Task: estimate the PBEsol on r²SCAN geometries result for the recoil ejection of Hf from the surface of reconstructed bare monoclinic HfO2(001) with 2.8 nm⁻² of O sites then each taken by 2 F (kick along the outward normal to the Hf atom, which has 4 Hf-O and 2 Hf-F bonds to the surface and lies 1.21 Å below the highest atom, 1.06 nm² cell at 0 K) (remark: not checked against measurements).
Answer: vertical dissociation energy for removing a neutral hafnium atom at fixed geometry 25.52 eV

Q: What does HSE06-D3(BJ)//r²SCAN+rVV10 with a ωB97M-V cluster correction give for the etch step F2(g) → F (on a further Si) + F (on the site's own Si), with the surface's Si-Si (the named bond) and Si-Si parted, and Si-H formed (the first reaction of F2 near the Si-Si back bond of (*Si)2SiF2; once the site has reacted with 1 HF) on Si(111) with every top Si atom bearing a single H (1.15 nm² cell) (remark: not checked against measurements)?
A: The ΔE_ads before reaction (negative if bound) is -0.07 eV.

Q: What does r²SCAN ΔSCF give for an O atom (neighbours Ga at 1.82 Å (which has 4 O), Ga at 1.94 Å (5 O), In at 2.05 Å (5 O)) in a-InGaZnO (In:Ga:Zn = 1:2:1) (defect-free, quenched sample 7) (remark: not checked against measurements; a learned potential made the glass)?
A: The O 1s XPS binding energy shift vs. the mean over O atoms in the defect-free film is -0.14 eV.

Task: estimate the DFT (r2SCAN) result for rhombohedral germanium monotelluride in R3m (polar rhombohedral structure, in uniaxial strain normal to (11-20), lateral lattice held) (remark: past the first instability in r2SCAN).
Answer: separation of the germanium–tellurium neighbours most extended by the load at 24% applied tensile strain 3.837 Å, separation of the germanium–tellurium neighbours most extended by the load at 27% applied tensile strain 3.915 Å and separation of the germanium–tellurium neighbours most extended by the load at 30% applied tensile strain 4.000 Å

Task: estimate the DD-r²SCAN result for a complex of a substitutional beryllium dopant and a substitutional germanium dopant in cubic carbon in Fd-3m (in its lowest form at each charge) (remark: the pair may not be bound).
Answer: minimum eigenvalue of the elastic dipole tensor P(q = -2), electron chemical potential at the VBM (positive for a defect that expands the host) 39.7 eV, intermediate principal value of the force dipole tensor (elastic dipole, positive for dilation of the crystal) in the -2 charge state, E_F at the valence band top 43.3 eV and highest elastic dipole principal value for the defect with charge -2, Fermi level at the top of the valence band (expansion positive) 43.3 eV

Q: What does rev-vdW-DF2 give for substitutional H at a lattice site 0.8 Å below the stepped Ru(10-15) surface (H sits at the side of the vacancy, whose formation is included) (remark: this method missed its lab check on pure metals; metastable, as the impurity lies lower away from the site)?
A: The replacement energy of Ru by H, with ½ H2(g) as the H source and solid Ru as the Ru reservoir is 1.07 eV and the impurity segregation energy, E(this site) − E(same site type 3.9 Å deep) is -1.49 eV.

Q: What does HSE06 on r²SCAN+rVV10 geometries give for polar orthorhombic (Pca21) HfO2 with Y on 6.25% of the cation sites and Nb on 6.25% of the cation sites ((001) film at +2% biaxial strain, one quasi-random Hf28Y2Nb2O64 cell, lowest unconstrained path found for polarization reversal in 32 formula units)?
A: The theoretical E_gap (at the transition state) is 4.78 eV.

Task: estimate the binary-encounter-Bethe (BEB) theory on G0W0 levels//ωB97X-D3(BJ) result for gaseous Al(iPr)Cl (name: chloro(isopropyl)aluminium) (remark: this method missed its lab check).
Answer: maximum total ionisation cross section by electron impact 15.9 Å²

Q: What does hybrid DFT (HSE06) give for a complex of substitutional silicon on the hafnium site and substitutional tantalum on the hafnium site in HZO in Pc (polar orthorhombic phase, Hf and Zr in alternate (001) planes, charge 0, spin 1/2, about C1 symmetry, nucleus: Hf with 7 O at 2.03 to 2.29 Å, 3.74 Å from the atom with the most spin) (remark: this charge is never the stable one)?
A: The net unpaired spin inside the atomic Voronoi polyhedron is 0.006 electrons and the N_d↑ − N_d↓ in the atom's PAW sphere is 0.005 electrons.

Task: estimate the r²SCAN on r²SCAN+rVV10 geometries result for a free-standing HfO2 slab (parent phase: polar orthorhombic Pca21, orientation: (100), cation layers: 6) (polar axis c, 1×2 cell, bare, doped with 2 In for Hf and 1 O vacancy per 51 Å² cell, dopants in the outermost cation layer) (remark: not checked against measurements; the doped film is only metastable).
Answer: energy of solution per In ion, bixbyite In2O3 taken up, monoclinic HfO2 given off 0.207 eV per In and change in vacuum-level offset upon doping (face nearer the dopants minus far face) -0.15 eV

Task: estimate the PBE0-D3(BJ)//ωB97X-D3(BJ) result for the gas-phase ligand exchange TaH3F2 + SiH4 → TaH4F + SiH3F (remark: not checked against measurements; the saddle lies below the separated products).
Answer: enthalpy barrier at 298 K with respect to the free reactants on the singlet potential energy surface 89.5 kJ mol⁻¹

Q: What does r²SCAN+rVV10 give for a gain peak (mostly the N-C stretch of CH3 bonded to N; the lower in wavenumber of 2 such) in the infrared difference spectrum (after less before, reacting groups only, field normal to the surface, 20 cm-1 line width) of the step O-H* + Hf(NEtMe)4 → O-Hf(NEtMe)3* + HNEtMe on a-SiO2 terminated by OH at an areal density of 4.1 nm⁻² (1.5 nm² cell) (remark: not checked against measurements; one small patch, and a learned potential made the glass; the product may have lower forms)?
A: The IR intensity gain per cell, expressed as a single line of equal peak height is 26 km/mol.